DFT results

Q: What does RPBE ΔSCF on r2SCAN+rVV10 geometries give for a surface Cu atom (bonded to H and 9 Cu; 0.1 Å above the adsorbate-free surface's top heavy atom) beside intact adsorbed SiHMe3 on bare (111)-oriented copper surface (adsorption density 1.14 nm⁻²) (remark: its lab check passed, but had no case like this)?
A: The E_B(Cu 2p3/2) (E_F = 0, calibrated to one experimental line) is 932.81 eV and the Cu 2p3/2 chemical shift referenced to the substrate's own Cu 2p3/2 line is 0.00 eV.